Simulation summary

crystal & symmetry & system & method & remark & result \\
\hline
GaInO4Zn & P2/m & pair made of the O vacancy and the O vacancy (V_O–V_O), Ga and Zn ordered in rows, charge +1, spin 1/2, on the O site with 3 In and 1 Zn at a mean 2.12 Å and the O site with 3 In and 1 Zn at a mean 2.12 Å, about C2h symmetry & DD-PBE0 on HSE06 geometries & this charge is never the stable one & total gallium spin population 0.02 electrons; total indium spin population 0.45 electrons; total oxygen spin population 0.38 electrons; total zinc spin population 0.15 electrons \\
zinc-blende GaP & F-43m & pair made of the Ga vacancy and a H interstitial (V_Ga–H_i), q = -1, S = 1/2, approximate Cs symmetry & DFT-HSE06 & - & total gallium spin population 0.07 electrons; total hydrogen spin population 0.02 electrons; total phosphorus spin population 0.91 electrons \\
β-Ga2O3 & C2/m & Li on Ga's site next to N on O's site, charge +2, spin 1/2, on the Ga site with 4 O at a mean 1.84 Å and the O site with 3 Ga at a mean 1.87 Å, about C1 symmetry & DFT-HSE06 & - & total gallium spin population 0.02 electrons; total lithium spin population 0.02 electrons; total nitrogen spin population 0.56 electrons; total oxygen spin population 0.40 electrons \\
hexagonal GaN & - & Mn substituting for Ga (Mn_Ga), q = +1, S = 3/2, approximate Cs symmetry & PBEsol on HSE06 geometries & - & total gallium spin population 0.14 electrons; total manganese spin population 2.70 electrons; total nitrogen spin population 0.16 electrons \\
m-O2Zr & - & pair made of Ga substituting for Zr and Nb substituting for Zr (Ga_Zr–Nb_Zr), +1 charge state, S = 1/2, symmetry close to C1 & r2SCAN on HSE06 geometries & a lower, rearranged state exists & total gallium spin population -0.01 electrons; total niobium spin population 0.00 electrons; total oxygen spin population 1.04 electrons; total zirconium spin population -0.03 electrons \\
diamond cubic Si & - & pair made of Ga at a substitutional site and Se at a substitutional site (Ga_Si–Se_Si), S = 1/2 center, net charge 0, symmetry ~C3v & PBEsol on HSE06 geometries & probably depends on the cell's size & total gallium spin population 0.03 electrons; total selenium spin population 0.04 electrons; total silicon spin population 0.94 electrons \\
HfZrO4 & Pc & Ga on Hf's site next to W on Hf's site, polar orthorhombic phase, Hf and Zr in alternate (001) planes, charge -2, spin 3/2, about C1 symmetry & DFT-HSE06 & - & total gallium spin population 0.01 electrons; total hafnium spin population 0.02 electrons; total oxygen spin population 0.62 electrons; total tungsten spin population 2.21 electrons; total zirconium spin population 0.14 electrons \\